We ran r2SCAN+rVV10 on a loss peak (mostly the Si-O stretch of O bonded to Al and Si) in the infrared difference spectrum (after less before, reacting groups only, field normal to the surface, 20 cm-1 line width) of the step Al-O-H* + HfCl4 → Al-O-HfCl3* + HCl (earlier: AlMe3 monomer binds at O-H and loses Me as CH4, then H2O replaces the grafted group's Me with OH, releasing CH4 (twice)) on α-cristobalite SiO2(101) with 4.9 single silanols per nm² (1.6 nm² cell) (remark: such values missed their lab check in r2SCAN+rVV10; the product may have lower forms) and found that its harmonic frequency is 1111 cm-1.

We ran r2SCAN+rVV10 on the band of the N-C stretch of CH2 bonded to N and Ru (mixed with the N-C stretch of CH3 bonded to N; one mode per cell) at the reacting site after the step NMe2* → MeN=CH2* + H* (earlier: NMe2 is adsorbed alone) on pristine Ru(0001) (cell area 1.0 nm²) (remark: such values missed their lab check in r2SCAN+rVV10; the product may have lower forms) and found that its harmonic frequency is 928 cm-1.